Q: What does HSE06 give for NbW4 in I4/m?
A: The calculated bandgap energy is 0.00 eV.

Q: What does HSE06 give for Ag2CdZn3AlGaS8 in P1?
A: The calculated bandgap energy is 2.89 eV.

Task: estimate the r²SCAN+rVV10 result for YCd in R3̄m.
Answer: calculated bandgap energy 0.00 eV

Q: What does HSE06 give for TiV₂SiC₄ in P3m1?
A: The calculated bandgap energy is 0.00 eV.

Q: What does BEEF-vdW give for Rb4ZnP2 in R-3m?
A: The calculated bandgap energy is 0.68 eV.

Q: What does HISS+SOC give for eta-AuSn4 in Ccce (+0.8% biaxial strain in the (010) plane)?
A: The calculated bandgap energy is 0.00 eV.

Q: What does HSE06 give for Cd5MgS4TeSe in Pm?
A: The calculated bandgap energy is 1.49 eV.

Q: What does M06-SX give for Al₂NP in P4̄m2 ([100] axis strained uniaxially by -2.4%)?
A: The calculated bandgap energy is 0.00 eV.

Task: estimate the PBEsol result for Mg₃V₂O₈ in R3̄m.
Answer: calculated bandgap energy 3.36 eV
In experiments on Mg3V2O8 (Cmce), the optical gap is 3.85 eV (fundamental absorption boundary, optical absorption).

Task: estimate the HSE06 result for CaPb₄Se₄S in I4/m.
Answer: calculated bandgap energy 1.48 eV

Q: What does revTPSS give for W2N in P63/mmc?
A: The calculated bandgap energy is 0.00 eV.

Q: What does r²SCAN+D3(BJ) give for Ga3AlP3Sb in Cm?
A: The calculated bandgap energy is 0.99 eV.

Task: estimate the SCAN result for TaRuAs in F4̄3m (biaxially strained by +1.5% in the (111) plane).
Answer: calculated bandgap energy 0.54 eV

Task: estimate the HSE06 result for CsAlTe₂ in C2/c.
Answer: calculated bandgap energy 2.79 eV

Task: estimate the HSE06 result for cubic ZnSe ([110] axis strained uniaxially by +1%).
Answer: calculated bandgap energy 2.39 eV
Measurements on unstrained ZnSe (F-43m) find a band gap of 2.58 eV (298 K, direct).

Q: What does evGW0@PBEsol give for HfZr₂Se₃S₃ in P1?
A: The calculated bandgap energy is 1.47 eV.